{"compound": "rock-salt ZrN(001) surface", "system": "11.4 Å thick", "method": "DFT-r2SCAN", "density of states within about 0.2 eV of the Fermi level [states/eV per atom]": 0.319}
{"compound": "trigonal FeCoNi(11-20) surface", "space_group": "P3m1, No. 156", "system": "6.2 Å thick", "method": "DFT-r2SCAN", "density of states within about 0.2 eV of the Fermi level [states/eV per atom]": 0.849, "spin polarisation near the Fermi level [%]": -67.81, "largest spin moment on one atom [μB]": 3.134}